Simulation summary

When a B-on-C substitution complexed with a B-on-C substitution in 4H-silicon carbide (4H polytype, charge 0, on the C site with 4 Si at 1.89 Å) is calculated with DFT (r2SCAN) (remark: such values missed their lab check; the frozen core may make Si's shifts 10 to 20% too large), the initial-state Si 2p binding-energy shift from the perfect crystal (one atom 1.4 Å from the defect's centre) is -0.33 eV, the initial-state Si 2p binding-energy shift from the perfect crystal (one atom 2.4 Å from the defect's centre) is -0.61 eV, the initial-state Si 2p binding-energy shift from the perfect crystal (mean over 3 atoms 2.5 Å from the defect's centre) is -0.59 eV and the initial-state Si 2p binding-energy shift from the perfect crystal (mean over 2 atoms 3.3 Å from the defect's centre) is 0.09 eV.